DFT results

According to HSE06 hybrid DFT, Al substituting for Ag in alpha′-Ag3In (Pm-3m) (1 in 24) (remark: doubtful) has a substitution energy of 0.08 eV.

According to sX-LDA, a TaIrO4(100) slab (C2/m) (11.9 Å film) has a calculated smallest direct gap of 2.564 eV.

According to DFT (PBEsol), a VW2GeSi5(100) slab (Fmm2) (4.5 Å film) has a work function of 4.50 eV.

At the r2SCAN meta-GGA level, a Ta(Ga) center in wurtzite GaP (P63mc) (1 in 18) shows a lattice constant a of 3.856 Å, a lattice constant c of 6.354 Å, a mean distance from the doped site to its 4 nearest neighbours of 2.430 Å and a change in volume per atom of 1.095 %.

At the HSE06 hybrid DFT level, P substituting for S (site 3 of 4) in CuPbAsS3 (Pmn21) (1 in 12) shows a calculated widest gap near the Fermi level of 1.395 eV and a calculated gap between filled and empty levels of 0.000 eV. When undoped CuPbAsS3 (Pmn21) is measured, the band gap is 1.33 eV (295 K).

According to r2SCAN meta-GGA, a Vac(As)^× center (site 1 of 2) in La4BiAs2Te (P2/m) (32-atom cell) has a density of states within about 0.4 eV of the Fermi level of 0.406 states/eV per atom.

At the DFT-LDA level, a TiCoAs(010) slab (Pnma) (5.5 Å film) shows a density of states within about 0.2 eV of the Fermi level of 1.226 states/eV per atom.

At the B3PW91 level, Hf3TiSSe7 (P3m1) shows a calculated widest gap near the Fermi level of 1.114 eV and a calculated gap between filled and empty levels of 1.114 eV.

At the MS1 level, a Vac(La)^× center (next to 3 Al and 4 Si) in La2AlSi (Amm2) (48-atom cell) shows a density of states within about 0.4 eV of the Fermi level of 0.760 states/eV per atom.

At the optB86b-vdW level, Mn2Ga2Se5 (P-3m1) (remark: not the ground state) shows a calculated band gap of 0.00 eV.

At the DFT (PBEsol) level, CrPdPt3 (Cm) shows a Poisson's ratio (Hill average) of 0.278, a longitudinal speed of sound in a polycrystal of 4.397 km/s, a transverse speed of sound in a polycrystal of 2.437 km/s and an elastic Debye temperature of 333.1 K.

According to HSE12s, Zr2PdAl (P4/mmm) has a calculated band gap of 0.00 eV.

At the DFT-LDA level, an Al(Ru)^× center in RuCuAl3 (I4mm) (25-atom cell) shows a density of states within about 0.4 eV of the Fermi level of 0.280 states/eV per atom.

According to optB88-vdW, a (110) film of MgRuGa (about 14 Å thick, with Al for the outermost Ga) has a work function of 4.08 eV.

At the v2-sregTM level, Bi substituting for Sn (9-fold site) in Y3NiSn5 (P31m) (1 in 15) shows a density of states within about 0.4 eV of the Fermi level of 0.598 states/eV per atom.

At the rev-vdW-DF2 level, a Vac(Ti)^× center in TiRhCo2 (P4/mmm) (32-atom cell, from the pure elements) (remark: doubtful: it includes the strain energy of another functional's geometry) shows a formation energy of 4.42 eV.

According to r2SCAN+SOC, a Zn(Al) center (next to 6 Al and 8 Ru) in Ru3PtAl4 (Pmmm) (1 in 16) has a density of states within about 0.4 eV of the Fermi level of 0.536 states/eV per atom.

At the WC level, La3ZnIn2 (P4/mmm) (remark: without LO-TO splitting) shows a highest zone-center phonon frequency of 123 cm⁻¹.

According to DFT (PBEsol), an alpha-Gd2S3(001) slab (15.1 Å film) has a mean distance to the nearest neighbour of 2.683 Å, a distance between the film's outermost nuclei of 13.49 Å and a shortest distance between two atoms of 2.576 Å.

According to DFT (PBEsol), Ni7Zn3 (C2/m) has a volume of 11.0 Å³ per atom.

At the BEEF-vdW level, Ti2Pd2Au2InAl (P-4m2) shows a density of states within about 0.4 eV of the Fermi level of 0.623 states/eV per atom.

At the DFT-LDA level, a Zr2Sn(001) slab (Pnma) (9.1 Å film) (remark: doubtful: it includes the strain energy of another functional's geometry) shows a surface energy of 2.01 J/m².

According to DFT (PBEsol), a ScCoCuIn(110) slab (F-43m) (8.8 Å film) has a calculated band gap of 0.00 eV.

At the r2SCAN meta-GGA level, a GdCuCd(10-10) slab (P-62m) (12.8 Å film) shows a work function of 3.22 eV.